With r²SCAN, we obtain for triclinic MnFeB (P-1) a mean Bader atomic volume of manganese of 9.8 Å³, a mean Bader atomic volume of iron of 10.1 Å³ and a mean Bader atomic volume of boron of 8.4 Å³.